Computed values

compound	symmetry	case	theory	remark	result
Sc-Rh-Cu compound ScRhCu$_2$	#139	-	HSE06 hybrid DFT	-	computed band gap 0.00 eV
calcium nickel zinc antimonide (Ca$_3$Ni$_2$Zn$_2$Sb$_4$)	#164	substitutional Cu impurity at the Zn site, 1 in every 6 substituted	optPBE-vdW	-	density of states within about 0.4 eV of the Fermi level 0.566 states/eV per atom
V-Co compound V$_7$Co	#139	-	MACE-MPA-0 (machine-learned potential)	without LO-TO splitting	highest zone-center phonon frequency 258 cm-1
Ir-Rh compound Ir$_2$Rh	#164	(0001) facet, 19.8 Å thick film	HSEsol	doubtful: it includes the strain energy of another functional's geometry	surface energy 2.95 J/m2
palladium vanadium telluride (PdV$_2$Te$_6$)	-	sheet	DFT-LDA	-	work function 5.00 eV
Hf-Mn-Rh compound Hf$_4$MnRh$_3$	#123	(110) facet, 6.8 Å thick film	HSE06 hybrid DFT	-	computed band gap 0.00 eV
Hf$_3$Se$_4$Te$_2$	#12	-	HISS	-	computed widest gap near the Fermi level 0.776 eV; computed gap between filled and empty levels 0.776 eV
CdHg$_2$SeTe$_2$(010)	#36	11.7 Å thick film	HSE12s	-	electron affinity 4.29 eV